First-principles data

Within LDA, AgHBrI (Pm) is found to have a CBM effective mass of 0.38 m_0.

Zn2SnSiAs3P (P1) was studied in r²SCAN (remark: doubtful), where its CBM effective mass equals 0.10 m_0.